Computed values

adsorbate-free m-ZrO2(-111), etch step *ZrBr + HBr(g) → *ZrBr-Br + H (on 1 O) (HBr splitting its H-Br bond; once the site has reacted with 1 HBr), A = 1.33 nm² per surface cell; HSE06-D3(BJ)//r2SCAN+rVV10 (remark: not checked against measurements; a barrierless path may exist; a higher saddle may lie on the way; other bonds change too; the product isn't quite the equation's; the saddle covers only a later part of the step; the saddle covers only part of the step); reverse barrier: 0.74 eV
Ge dangling bond back-bonded to three Ge atoms near the GeO2/Ge(001) interface, 1.5 Å into the Ge from interface 2, total charge 0, reaction: Ge• + H2 → Ge-H + H; HSE06 (remark: one path at one site in one model; the released atom ends up bonded, not free; not checked against measurements); reverse barrier: 0.12 eV
a regular Si-Si bond near the interface of SiO2 on Si0.75Ge0.25(001) strained to Si, 1.6 Å into the Si0.75Ge0.25 from interface 1, total charge 0, reaction: Si-Si + HF → Si-F + H-Si; r2SCAN+rVV10 (remark: one path at one site in one model; the products have a lower arrangement; not checked against measurements); reverse barrier: 1.62 eV; reaction energy (final less initial state): 0.31 eV
SiO2(0001) (α-quartz, 9.7 geminal SiOH/nm²), etch step (*O)SiF3 + PF5(g) → *OPF4 + SiF4(g) (PF5 breaking the last Si-O back bond; once the site has reacted with 1 HF), 1.44 nm² slab model; rev-vdW-DF2//r2SCAN+rVV10 (remark: r2SCAN+rVV10 missed its lab check on barriers; other bonds change too; the saddle covers only part of the step); reverse barrier (from the adsorbed products): 1.05 eV
an O vacancy near the interface of amorphous Al2O3 on ZnO(11-20), 0.5 Å into the amorphous Al2O3 from interface 1, total charge +2, reaction: H in the O vacancy + H on a nearby anion → the vacancy + H2; r2SCAN (remark: one path at one site in one model; the products have a lower arrangement; not checked against measurements); reverse barrier: 0.29 eV; reaction energy (final less initial state): 0.45 eV
Si• with Ge, O and Si back bonds near the interface of HfO2/SiO2 on Si0.75Ge0.25(001) coherently strained to Si, 0.6 Å into the Si0.75Ge0.25 from interface 1, the upper (001) face of Si0.75Ge0.25 against SiO2, total charge 0, reaction: Si-H + H2O → Si-OH + H2; r2SCAN+rVV10 (remark: one path at one site in one model; the products have a lower arrangement; not checked against measurements); reverse barrier: 1.50 eV; reaction energy (final less initial state): 1.83 eV
uncovered Mo(110) surface, reaction SiCl4 → SiCl3* + Cl* (dissociative adsorption), lateral cell area of 1.12 nm²; r2SCAN+rVV10 (remark: this method missed its lab check on barriers; other bonds change too); reverse barrier: 5.34 eV
NiAl(110) with 6.5 Cl per nm² on its terrace, etch step *NiCl + *Cl → NiCl2(g) (the Ni is an adatom, and takes Cl from the terrace), 0.92 nm² cell; r2SCAN+rVV10 (remark: not checked against measurements; a structure isn't fully relaxed); reverse barrier (from the adsorbed products): 0.11 eV
non-defective In–O bond near the a-Al2O3/In2O3(001) (bixbyite) interface, 0.6 Å into the bixbyite In2O3 from interface 2, total charge 0, reaction: In-O + H2O → In-OH + H-O; r2SCAN (remark: one path at one site in one model; not checked against measurements); reverse barrier: 0.27 eV
hydroxylated monoclinic HfO2(-111) surface with terminal and bridging OH densities of 2.3 and 2.3 nm⁻², respectively, reaction O-H* + SiH2(NEt2)2 → O-SiH2(NEt2)* + HNEt2 (first ligand exchange), lateral cell area of 1.31 nm²; ωB97M-V//r2SCAN+rVV10 (remark: r2SCAN+rVV10 missed its lab check on barriers; a barrierless path may exist; a higher saddle may lie on the way; a lower path may exist; the by-product is still bonded; the reference surface relaxed to a lower form); reverse barrier (from the adsorbed products): 0.25 eV
Ge(110) surface with each topmost Ge atom bonded to one H atom, etch step (*Ge)(*GeH)2GeH + H2O(g) → (*GeH)2GeH(OH) + *GeH (H2O breaking the Ge-Ge back bond), 1.36 nm² slab model; HSE06-D3(BJ)//r2SCAN+rVV10 (remark: r2SCAN+rVV10 missed its lab check on barriers; a higher saddle may lie on the way; the saddle covers only a later part of the step; the saddle covers only part of the step); reverse barrier: 0.71 eV
a Si dangling bond (backed by three O) near the interface of SiO2 on the polar faces of 4H-SiC, 4.6 Å into the amorphous SiO2 from interface 1, the Si face, (0001), of 4H-SiC against SiO2, total charge 0, reaction: Si• + NH3 → Si-NH2 + H; RPBE (remark: one path at one site in one model; the bonds that change differ from those named; not checked against measurements); reverse barrier: 0.32 eV